MgSe/GaAs0.25Sb0.75 heterojunction grown on InP(110) | HSE06 with spin–orbit coupling (remark: this method failed a lab check: barrier for electrons) | Ec(GaAs0.25Sb0.75) - Ec(MgSe): -0.265 eV
Li(110) on top of CaF2(110) (fluorite type) | r²SCAN+rVV10 (remark: this method failed a lab check: a work of adhesion's change between two substrates) | interfacial work of separation: 0.870 J/m^2 | work of adhesion (capped at twice the metal surface energy): 0.871 J/m^2 | Young–Dupré contact angle: 53.9 °
NaCl(110) (Fm-3m)/ZnAl2O4(110) (Fd-3m) interface, lattice match 2 | r²SCAN+rVV10 with HSE06 band edges | Ev(NaCl) - Ev(ZnAl2O4): -0.660 eV | Ec(NaCl) - Ec(ZnAl2O4): -0.0141 eV
tetragonal ordered Hf0.875Zr0.125O2 [I-4m2] | r²SCAN | misfit strain for the best symmetry-preserving match to Ge(001): 12.1 % | minimum matching area on Ge(001) within 2% lattice mismatch: 177 Å² | epitaxial strain on Ge(001) (best simple symmetry-preserving lattice match): 12.1 % | lattice mismatch strain with Ge(001) at the best simple match: 12.1 %